{"formula": "PtNb2Se6", "sg": "C2/m, monoclinic", "case": "neutral O interstitial defect (O_i), 27-site supercell, all Δμ = 0 relative to the elemental phases", "xc": "HSE06+D3(BJ)", "remark": "doubtful: it includes the strain energy of another functional's geometry", "E_form [eV]": -0.36}
{"formula": "In2Sb2SeTe5", "sg": "Cm", "case": "neutral Te-on-In antisite (6-fold site), 30-atom cell, from the pure elements", "xc": "r²SCAN+D3(BJ)", "E_form [eV]": 1.44}
{"formula": "Ga3Al3P5Sb", "sg": "Cm", "case": "neutral Al interstitial, 36-atom cell, from the pure elements", "xc": "DFT (r2SCAN)", "remark": "doubtful: it includes the strain energy of another functional's geometry", "E_form [eV]": 3.67}
{"formula": "Ti3Co5B2", "sg": "P4/mbm, tetragonal", "case": "neutral vacancy on the Ti sublattice (V_Ti) (8-fold site), 40-site supercell, all Δμ = 0 relative to the elemental phases", "xc": "MACE-MPA-0 (machine-learned potential)", "E_form [eV]": 2.88}
{"formula": "MgSc2Sn", "sg": "P4/mmm, tetragonal", "case": "neutral Mg on the Sc site (Mg_Sc), 32-site supercell, all Δμ = 0 relative to the elemental phases", "xc": "SevenNet-0 (machine-learned potential)", "E_form [eV]": 0.49}
{"formula": "Zr3In", "sg": "I4/mmm, tetragonal", "case": "neutral vacancy on the Zr sublattice (V_Zr) (site 2 of 2), 36-atom supercell, Zr-rich conditions", "xc": "r²SCAN+D3(BJ)-ATM", "remark": "doubtful: it includes the strain energy of another functional's geometry", "E_form [eV]": 2.30}
{"formula": "ordered AlAs0.2Sb0.8", "sg": "Imm2, orthorhombic", "case": "neutral vacancy on the Sb sublattice (V_Sb) (site 1 of 2), 50-site supercell, all Δμ = 0 relative to the elemental phases", "xc": "hybrid DFT (HSE06)", "remark": "doubtful: it includes the strain energy of another functional's geometry", "E_form [eV]": 3.93}
{"formula": "CuInHf2O6", "sg": "R3", "case": "neutral Hf interstitial, 70-atom cell, from the pure elements", "xc": "rVV10", "E_form [eV]": -0.11}
{"formula": "Au2Ag5Al", "sg": "Pbam, orthorhombic", "case": "neutral Al on the Ag site (Al_Ag) (site 1 of 3), 32-site supercell, all Δμ = 0 relative to the elemental phases", "xc": "r²SCAN+D3(BJ)", "E_form [eV]": -0.16}
{"formula": "TiRh2Al8", "sg": "Immm, orthorhombic", "case": "neutral vacancy on the Rh sublattice (V_Rh), 33-site supercell, all Δμ = 0 relative to the elemental phases", "xc": "r²SCAN+SOC", "remark": "doubtful: it includes the strain energy of another functional's geometry", "E_form [eV]": 3.75}
{"formula": "Ti3Ag4", "sg": "I4/mmm, tetragonal", "case": "neutral vacancy on the Ag sublattice (V_Ag) (next to 8 Ag and 6 Ti), 35-atom supercell, Ag-rich conditions", "xc": "DFT-PBEsol", "E_form [eV]": 1.38}
{"formula": "TiCoPdGa", "sg": "I-4m2", "case": "neutral Ti vacancy, 32-atom cell, from the pure elements", "xc": "MACE-MPA-0 (machine-learned potential)", "E_form [eV]": 2.11}
{"formula": "InGa5Al2N8", "sg": "P-42m, tetragonal", "case": "neutral native In interstitial (In_i), 32-site supercell, all Δμ = 0 relative to the elemental phases", "xc": "DFT (LDA)", "remark": "doubtful: it includes the strain energy of another functional's geometry", "E_form [eV]": 9.23}
{"formula": "ordered CdS0.5Se0.5", "sg": "Pmm2, orthorhombic", "case": "neutral vacancy on the Cd sublattice (V_Cd) (site 6 of 6), 32-site supercell, all Δμ = 0 relative to the elemental phases", "xc": "DFT-PBEsol", "E_form [eV]": 3.27}
{"formula": "Sc2InGaN4", "sg": "Pmmm", "case": "neutral Li interstitial, 32-atom cell, from the pure elements", "xc": "DFT-PBEsol", "E_form [eV]": 1.63}
{"formula": "Ca2Pd3Sn2", "sg": "R3m, rhombohedral", "case": "neutral vacancy on the Ca sublattice (V_Ca) (13-fold site), 28-site supercell, all Δμ = 0 relative to the elemental phases", "xc": "DFT-PBEsol", "remark": "doubtful: the cell, or its vacuum, may be too small for this result", "E_form [eV]": 1.65}
{"formula": "Sr2IrGaO6", "sg": "C2/m, monoclinic", "case": "neutral native O interstitial (O_i), 30-site supercell, all Δμ = 0 relative to the elemental phases", "xc": "DFT (r2SCAN)", "E_form [eV]": 1.78}
{"formula": "CdHgZn2Se4", "sg": "Pm, monoclinic", "case": "neutral vacancy on the Se sublattice (V_Se) (next to 1 Cd, 2 Hg and 1 Zn), 32-site supercell, all Δμ = 0 relative to the elemental phases", "xc": "SevenNet-0+D3(BJ) (machine-learned potential)", "E_form [eV]": 1.14}
{"formula": "Hf2Zr2SSe7", "sg": "P3m1", "case": "neutral S vacancy, 48-atom cell, from the pure elements", "xc": "r²SCAN+rVV10", "remark": "doubtful", "E_form [eV]": 4.31}
{"formula": "Ca3Pt2Ni7", "sg": "R-3m", "case": "neutral Ca vacancy (16-fold site), 36-atom cell, from the pure elements", "xc": "PET-OMat-S (machine-learned potential)", "E_form [eV]": 2.56}
{"formula": "Y8CP3Se3", "sg": "R-3m, rhombohedral", "case": "neutral native C interstitial (C_i), 30-site supercell, all Δμ = 0 relative to the elemental phases", "xc": "PET-MAD-S 1.6 (machine-learned potential)", "E_form [eV]": -0.50}
{"formula": "Ti2Ga5", "sg": "P4/mbm, tetragonal", "case": "neutral Ti on the Ga site (Ti_Ga) (site 1 of 2), 42-atom supercell, Ga-rich conditions", "xc": "hybrid DFT (HSE06)", "remark": "doubtful: it includes the strain energy of another functional's geometry", "E_form [eV]": 2.63}
{"formula": "Zr3PdNiCuAl3", "sg": "P-6", "case": "neutral Al vacancy, 27-atom cell, from the pure elements", "xc": "DFT (r2SCAN)", "E_form [eV]": 3.17}
{"formula": "In2Ga2S3Se3", "sg": "C2, monoclinic", "case": "neutral In on the Ga site (In_Ga), 30-site supercell, all Δμ = 0 relative to the elemental phases", "xc": "DFT (r2SCAN)", "E_form [eV]": -0.28}